First-principles data

Task: estimate the transition-state theory on r2SCAN+rVV10 result for the etch step (*CH2)SiF2(CH3) + HF(g) + H2O(g) → *CH3 + H2O(g) + SiF3(CH3)(g) (HF breaking the last Si-C back bond, with H2O as the proton's relay) on α-cristobalite SiO<sub>2</sub>(101) with 4.9 Q3 silanols per nm² (periodic surface cell, 1.63 nm² in area) (remark: this method missed its lab check on barriers).
Answer: base-10 logarithm of the forward rate constant in s⁻¹ at 25 °C, with the adsorbed state as the initial state -18.4, base-10 logarithm of the forward rate constant in s⁻¹ at 250 °C, with the adsorbed state as the initial state -5.4 and base-10 logarithm of the forward rate constant in s⁻¹ at 600 °C, with the adsorbed state as the initial state 1.5